DFT results

Compound, Space group, Case, Theory, Remark, E_surf [J m-2]
Hf4AuZn, C2/m, "(100) surface, 22.7 Å film", PET-OMat-S (machine-learned potential), -, 2.15
TaW(010) surface, P2/m, 11.3 Å film, PET-OMat-S (machine-learned potential), -, 2.70
CaHgF2I2(11-20) surface, R-3m, 3.9 Å film, PET-MAD-S 1.6 (machine-learned potential), -, 0.10
galena (PbS), Fm-3m, "(001) surface, 18.0 Å film", WC, -, 0.30
In2NP(11-20) surface, P3m1, 3.9 Å film, PET-MAD-S 1.6 (machine-learned potential), -, 0.48
L12 ScIr3(111) surface, Pm-3m, 11.2 Å film, DFT (r2SCAN), doubtful: it includes the strain energy of another functional's geometry, 2.16
chalcopyrite AgInSe2(110) surface, I-42d, 6.4 Å film, DFT (PBEsol), -, 0.33
LaNi2Ge2(100) surface, I4/mmm, 6.2 Å film, DFT (r2SCAN), -, 1.41
cubic CdTe(110) surface, F-43m, 13.6 Å film, DFT (r2SCAN), -, 0.27
In4P2AsSb, Cm, "(010) surface, 6.4 Å film", PET-OMat-S (machine-learned potential), -, 0.46
Zn3SO2, Cmc21, "(110) surface, 10.4 Å film", DFT (PBE), -, 0.52
HfSnO4(010) surface, P21/m, 6.9 Å film, DFT (PBEsol), -, 1.26